amorphous oxide of Ga and Zn in the atomic ratio 2:1, Ga atom (neighbours O at 1.89, 1.90, 2.08 and 2.12 Å; H at 1.63 Å; nearest metal Ga at 2.96 Å; 1.63 Å from the defect) at an O vacancy holding one H (charge -1; as H on metal; the missing O was bonded to 2 Ga and 1 Zn; nearest metals Ga at 1.6 Å, Zn at 1.8 Å, Ga at 3.1 Å, Zn at 3.4 Å and Ga at 3.5 Å) by r²SCAN ΔSCF (remark: not checked against measurements; a learned potential made the glass; metals trap two of the electrons; without the cell's charged background, about 0.2 eV higher per unit of positive charge) -> ΔBE(Ga 2p) relative to the Ga mean in the defect-free film 0.18 eV